Calculated properties

crystal	symmetry	case	method	result
IrNi2Hf	P4/mmm	face: (1 1 1)	r²SCAN	minimum surface energy among terminations of the (111) plane 2.39 J m⁻²; WF of the (111) termination with the lowest surface energy 4.70 eV
InNi2Tb	Pmma	-	r²SCAN	bulk modulus K 99 GPa